DFT results

formula, system, method, remark, energy of the transition state relative to the neutral passivated site alone and a free H atom [eV]
an As dangling bond (backed by two Ga and one As) near the interface of Al2O3 on As-terminated GaAs(001), "1.2 Å into the GaAs from interface 1, the upper As-terminated (001) face of GaAs against Al2O3, total charge 0, reaction: among the atoms of As• + HCl, a step that breaks Cl-H and forms As-H", LC-ωPBE, one path at one site in one model; a more direct path may be much lower; not checked against measurements, -0.97